DFT results

| Compound | Symmetry | Functional | Calculated band gap [eV] |
|---|---|---|---|
| MgHgO2 | No. 166 | HSE06 | 3.21 |
| Heusler Cu2ZrAl | Fm-3m | r2SCAN | 0.00 |
| K2MgFeH6 | No. 225 | HSE06 | 3.12 |
| LuAlCl6 | C2 | HSE06 | 6.12 |
| RbNbOCl4 | P4 | HSE06 | 3.72 |
| NaAcTeF2 | No. 166 | HSE06 | 3.57 |
| Li2BO | No. 164 | PBE | 0.12 |
| Li3Hg | No. 225 | r2SCAN | 0.00 |
| CuZnGaS3 | No. 20 | DD-r2SCANH with spin-orbit coupling | 2.59 |
| delafossite LaCuO2 | No. 166 | r2SCAN | 2.76 |
| LiGaSi2O6 | No. 5 | r2SCAN | 5.37 |
| Cs3P2Br9 | No. 160 | r2SCAN+rVV10 | 2.17 |